With ωB97X-D3(BJ), we obtain for the transition state for the gas-phase protolysis reaction WF<sub>3</sub>I<sub>3</sub> + HI → WF<sub>2</sub>I<sub>4</sub> + HF (on the singlet surface) a breaking W–F bond length of 2.09 angstrom, a MBO(W–F) for the breaking bond of 0.53, a breaking H–I bond length of 1.76 angstrom, a MBO(H–I) for the breaking bond of 0.65, an interatomic distance R(W-I) of the incipient bond of 3.27 angstrom and a W–I Mayer bond order (forming bond) of 0.47.
Calculations on the gas-phase proton-transfer reaction WF<sub>5</sub>I + HI → WF<sub>4</sub>I<sub>2</sub> + HF with ωB97X-D3(BJ) yield a length of the reacting W–F bond in the first reactant of 1.84 angstrom, a Mayer bond order in reactant 1 of the W–F bond involved in the reaction of 1.09, a Hirshfeld stockholder charge of the first reactant's tungsten atom of 0.85 e, a reacting H-I bond distance in reactant 2 of 1.61 angstrom and a second-reactant Mayer bond order for the H–I bond that undergoes reaction of 0.99.